Simulation summary

Formula & Symmetry & Functional & Remark & ΔH$_{f}$ [eV/atom] \\
\hline
Zr3Ir2PdAl3 & P-62m & TPSS & doubtful: it includes the strain energy of another functional's geometry & -0.87 \\
CuRb$_{2}$BrCl$_{2}$I & #38 & hybrid DFT (HSE06) & not the ground state & -1.36 \\